Simulation summary

Task: estimate the PBE result for Sn4Cu3Pt in P2/m (-1% (010) biaxial strain).
Answer: lattice parameter a 5.167 Å, unit-cell parameter b 4.270 Å, lattice parameter c 7.119 Å, ρ_calc 9.097 g/cm^3, mean nearest-neighbor separation 2.649 Å and smallest first-neighbour distance of tin 2.710 Å

Task: estimate the PBE+D3(BJ) result for MoTiS3Se in P3m1.
Answer: lattice parameter a 3.255 Å, lattice parameter c 11.95 Å, ρ_calc 4.830 g/cm^3 and mean nearest-neighbor separation 2.431 Å